- BH2F(ads) → BH2(ads) + F(ads) on the Mo(111) surface: r²SCAN+rVV10//rev-vdW-DF2 (remark: not checked against measurements) reaction energy E_rxn, non-interacting separate adsorbates -0.61 eV